Formula	Symmetry	Functional	Result
Ni<sub>2</sub>Pt<sub>6</sub>GeSi<sub>3</sub>	Pm	LDA	calculated band-gap energy 0.0 eV
ordered CdS<sub>0.5</sub>Se<sub>0.5</sub>	Pmn2<sub>1</sub>	PBEsol	calculated minimum direct band gap 0.648 eV